MoReS₈W₂ (space group P3m1) by PBE+D3(BJ) -> unit cell dimension a 3.149 Å, c 24.06 Å, calculated density 7.285 g/cc, average nearest-neighbour interatomic distance 2.402 Å